Simulation summary

| Compound | Space group | Case | Functional | Remark | Result | lab value |
|---|---|---|---|---|---|---|
| Al3As5GaIn(100) slab | Imm2 | slab thickness = 4.1 Å | PBEsol+D3(BJ) | - | calculated minimum direct band gap 1.654 eV | - |
| Cd4HgMgS2Se4 | Cm | - | PBE0@PBE | - | calculated E_gap 2.22 eV | - |
| NiSi3TiZr(010) slab | Amm2 | slab thickness = 7.4 Å | r2SCAN meta-GGA | - | density of states N(E) averaged over approximately EF ± 0.2 eV 0.640 states/eV per atom | - |
| zinc-blende CdSe | F-43m | (110) surface, 6.6 Å film | DFT (PBEsol) | - | IP 5.72 eV | CdSe (wurtzite, P63mc): ionisation energy = 6.62 eV ((110) face, photothreshold) |
| PrSbTe | P4/nmm | - | DFT (PBEsol) | - | lattice parameter along the a axis 4.306 Å; c-axis lattice parameter 9.157 Å; ρ 7.635 g/cm³; mean NN distance 3.120 Å; minimum interatomic distance 3.045 Å | - |
| Zn2NCl | R3m | sheet, 1 layer | PBEsol+D3(BJ) | doubtful | IP 4.15 eV | - |
| GeN8Si5 | I-4 | neutral nitrogen-site vacancy (VN) (next to 3 Si), 28-atom supercell | r2SCAN meta-GGA | - | calculated widest gap in the density of states around EF 1.256 eV; calculated HOMO-LUMO gap 0.723 eV | - |
| TiGe2O6 | C2 | - | r2SCAN+rVV10 | doubtful: it includes the strain energy of another functional's geometry | energy of mixing ΔE_mix (reference states: GeO2 and TiO2, both in space group P3221) -0.042 meV per atom | - |
| Ag2Pd | Immm | - | DFT (PBE) | - | atomic volume 16.8 Å³ per atom | - |
| BiRh2SbZr2(11-20) slab | R3m | slab thickness = 4.5 Å | revPBE | doubtful: it includes the strain energy of another functional's geometry | surface energy γ 1.21 J/m2 | - |
| AgAu2Sn(11-20) slab | P-6m2 | slab thickness = 4.2 Å | optB88-vdW | - | calculated E_gap 0.00 eV | - |
| zirconium titanate (ZrTiO4) | I4_1md | - | DFT (PBEsol) | - | atomic volume 11.5 Å³ per atom | - |
| Zr3Si3N8 | R3 | - | TPSS | doubtful: it includes the strain energy of another functional's geometry | ΔHf -1.14 eV per atom | - |
| BaF8PbSn2 | - | neutral fluorine-site vacancy (VF) (site 4 of 4) in a sheet, 24-atom supercell | DFT (PBE) | doubtful | electron affinity (EA) 2.27 eV | - |
| AlN5Sc3Y | Cm | - | DFT (PBEsol) | - | ρ 4.695 g/cm³; mean NN distance 2.159 Å; lattice parameter along the a axis 10.47 Å; lattice constant b 3.154 Å; c-axis lattice parameter 7.804 Å; ∠(a, c) of the conventional cell 118.3 degrees | - |
| GaAlPSb | R3m | S substituting for P, 1 in 7 | SevenNet-l3i5+D3(BJ) (machine-learned potential) | - | ΔE_sub -0.26 eV | - |